DFT (r2SCAN) gives Ba4Ag2Zn [I4/mmm] a states at the Fermi level of 1.05 per eV per atom.

DFT (r2SCAN) gives PdSrSi [P21/c] a states at the Fermi level of 0.26 per eV per atom.

DFT (r2SCAN) predicts that TaZr [P4/nmm] has a states at the Fermi level of 1.23 per eV per atom.

DFT (r2SCAN) predicts that VHfCAs [P-3m1] has a states at the Fermi level of 0.25 per eV per atom.

DFT (r2SCAN) gives SiB6 (silicon hexaboride) [R-3m] a states at the Fermi level of 0.22 per eV per atom.

DFT (r2SCAN) gives AgPd4Se [P21/m] a states at the Fermi level of 0.72 per eV per atom.

DFT (r2SCAN) gives Sn3Pd4 [I4/mmm] a states at the Fermi level of 0.34 per eV per atom.

DFT (r2SCAN) predicts that Zn2Au4ScLa [R-3m] has a states at the Fermi level of 0.59 per eV per atom.

r2SCAN+rVV10 predicts that Bi (bismuth) [Im-3m] has a states at the Fermi level of 0.62 per eV per atom.

DFT (r2SCAN) gives Co2Zn [C2/m] a states at the Fermi level of 0.37 per eV per atom.

r2SCAN+U predicts that TaNiBa2O6 [Fm-3m] has a states at the Fermi level of 0.17 per eV per atom.

DFT (r2SCAN) gives AlGa4Pt3Sr2 [P-4m2] a states at the Fermi level of 0.46 per eV per atom.